Q: What does PBEsol, with HSE06's band energies give for Ba$_{2}$OTe (P4/nmm)?
A: The hole mobility in the basal plane, where the crystal is tetragonal, trigonal or hexagonal is 15 cm²/(V s), the electron mobility along c, where the crystal is tetragonal, trigonal or hexagonal is 27 cm²/(V s) and the ambipolar mobility is 20.2 cm²/(V s).